1. amorphous WO3 with 4.1 OH per nm² (a model of tungsten's native oxide), carrying the product of O-H* + MoO2Cl2 → O-MoO2Cl* + HCl, H2 adsorbed, 1.46 nm² slab cell, gas phase at 10 Pa: transition-state theory on HSE06-D3(BJ)//r²SCAN+rVV10 (remark: not checked against measurements; one patch of a glass that a learned potential made; the precursor's own reaction is doubtful) log10 of the equilibrium fractional coverage by the intact molecule, ignoring reactions (250 °C) -7.0
2. zb-Ga<sub>0.75</sub>Sc<sub>0.25</sub>N:Al with Al on 16.7% of cation sites, 0 GPa, Ga<sub>28</sub>Sc<sub>12</sub>Al<sub>8</sub>N<sub>48</sub> quasirandom supercell, single configuration: r²SCAN+rVV10 volume per cation site 23.74 Å³
3. rutile (titanium dioxide), gallium atom occupying a titanium lattice site, charge 0, spin 1/2, about C1 symmetry, nucleus: Ti with 6 O at 1.84 to 2.14 Å, 2.14 Å from the atom with the most spin: HSE06 net p spin on the atom (in its PAW sphere) -0.003 electrons, net d spin on the atom (in its PAW sphere) -0.019 electrons
4. clean Al(111), O atom (bonded to 3 Al of the surface) of the adsorbed product of the step MoO2Cl2 → MoOCl2* + O*, adsorption density 0.91 nm⁻²: r²SCAN ΔSCF on r²SCAN+rVV10 geometries (remark: not checked against measurements; the product may have lower forms) core-level O 1s binding-energy shift (relative to O bonded to Mo in gaseous MoO2Cl2, after adding the adsorbate-free surface's work function) -3.29 eV, initial-state part of the O 1s shift (relative to O bonded to Mo in gaseous MoO2Cl2, after adding the adsorbate-free surface's work function) -1.33 eV, final-state (screening) part of the O 1s shift (relative to O bonded to Mo in gaseous MoO2Cl2, after adding the adsorbate-free surface's work function) -1.96 eV
5. the gas-phase reaction Sb(iBu)3 → SbH(iBu)2 + Me2C=CH2: PBE0-D3(BJ) (remark: not checked against measurements) activation enthalpy at 298 K (one step) 242.5 kJ/mol, activation entropy at 298 K and 1 bar (one step) 9 J/(mol K)
6. the reaction AlClF2* → AlClF* + F* on Al-terminated RuAl(100): rev-vdW-DF2 (remark: this method missed its lab check) activation barrier from the adsorbed reactant 1.14 eV, energy of the transition state relative to the gas-phase reactant -1.64 eV
7. the gas-phase dissociative electron attachment e⁻ + SnBrI3 → SnI3⁻ + Br: B2GP-PLYP-D3(BJ)//ωB97X-D3(BJ) (remark: not checked against measurements) thermochemical threshold energy at 0 K -1.03 eV
8. Zn interstitial in a-Ta<sub>50</sub>Si<sub>20</sub>N<sub>30</sub>, largest interstitial voids as initial sites, relaxed, arithmetic mean over sites: PBEsol on r²SCAN geometries (remark: not checked against measurements; a learned potential made the glass) solution energy (against bulk Zn) 0.81 eV
9. PF<sub>3</sub> adsorbate layer on Si-terminated IrSi(011), indexed with b < a < c, slab cell with a surface area of 1.57 nm²: optB88-vdW//rev-vdW-DF2 (remark: not checked against measurements) mean adsorption energy per adsorbate (negative if bound) (4.4 per nm²) -1.15 eV, mean adsorption energy per adsorbate (negative if bound) (5.1 per nm²) -1.11 eV
10. Si<sub>2</sub>H<sub>6</sub> adsorbed on clean Si(100)-(2×2), primitive cell, buckled dimers, coverage 0.85 per nm², reacted: split into 2 × SiH3 (on Si), 1 Si-Si bond opened: r²SCAN+rVV10 (remark: this method missed its lab check; other products may be lower) reactive adsorption energy from the gas (negative if exothermic) -2.58 eV
11. a single Cu adatom on Ru(0001) with a quarter monolayer of N: PBEsol (remark: the added element's arrangement is assumed) distance to the nearest N atom (at the easiest hop's saddle) 2.32 Å, height above the clean surface's outermost atom (at the easiest hop's saddle) 0.92 Å, Bader charge (at the easiest hop's saddle) 0.27 e, magnitude of its Hirshfeld spin moment (at the easiest hop's saddle) 0.00 μB
12. Pca2_1 HfO<sub>2</sub> (101) slab in vacuum (8 cation layers), polar axis c, with 1 × (3 O replaced by 2 N) on each face per 36 Å² cell, faces named by its polarization as cut: PBEsol on r²SCAN+rVV10 geometries (remark: not checked against measurements) energy of the crystal that it was cut from relative to the bulk monoclinic (P21/c) phase 60.0 meV per cation